Simulation summary

compound	case	method	remark	E(anion, optimized) − E(anion, neutral geometry) [eV]
gaseous SnCl(NMe2)2	name: chlorobis(dimethylamido)tin	ωB97M-V//ωB97X-D3(BJ)	-	-0.63
gaseous NiCl2	name: nickel dichloride	ωB97M-V//ωB97X-D3(BJ)	-	-0.07
gaseous TiI2	name: titanium diiodide	ωB97M-V//ωB97X-D3(BJ)	a ground state's spin is unsure	-0.21
gaseous RuCl2(CO)	name: carbonyldichlororuthenium	ωB97M-V//ωB97X-D3(BJ)	-	-0.14
gaseous WF5(OiPr)	name: pentafluoro(isopropoxo)tungsten	ωB97M-V//ωB97X-D3(BJ)	-	-0.53
gaseous Se(SH)	name: (sulfanyl)selenium	ωB97M-V//ωB97X-D3(BJ)	-	-0.13
gaseous Mo(iPrCp)2H	name: hydridobis(isopropylcyclopentadienyl)molybdenum	ωB97M-V//ωB97X-D3(BJ)	-	-0.06
gaseous Rh(CO)(NH3)	name: ammine(carbonyl)rhodium	ωB97M-V//ωB97X-D3(BJ)	-	-0.10